Computed values

Crystal  System  Method  Remark  Result
Al(Me-amd) adsorbed on Al-terminated Ni2Al3(10-11)  Me-amd: N,N'-dimethylacetamidinate  optB88-vdW//rev-vdW-DF2  the same calculation in rev-vdW-DF2 missed its lab check  ΔE_form (ref. Al(s), CH4(g), NH3(g), H2(g)) 1.93 eV
NiCp adsorbed on Si-terminated NiSi2(111) precovered with 15.6 Si per nm²  in-plane cell area 1.15 nm²  optB88-vdW//rev-vdW-DF2  the same calculation in rev-vdW-DF2 missed its lab check on clean surfaces  formation energy relative to Ni(s), CH4(g) and H2(g) 5.06 eV; ΔΔE_ads vs. clean surface (positive = weaker binding) 0.43 eV